r2SCAN gives the point defect S<sub>F</sub> in Cs<sub>3</sub>F<sub>3</sub>O<sub>3</sub>Te (R3, No. 146) (substitution level 1/9) an energy of substitution of 4.78 eV.
AM05 predicts that Pb substituting for As (site 2 of 2) in Nb4AsP3 (Pm) (1 in 4) (remark: doubtful: it includes the strain energy of another functional's geometry) has an energy of substitution of 3.49 eV.
r2SCAN predicts that Zr substituting for Ti in TiW7 (P-4m2) (1 in 4) has an energy of substitution of 0.79 eV.
LDA gives the point defect Mg<sub>In</sub> in BiIn<sub>2</sub>Sb (P-4m2, No. 115) (substitution level 1/16) (remark: doubtful: it includes the strain energy of another functional's geometry) an energy of substitution of -0.14 eV.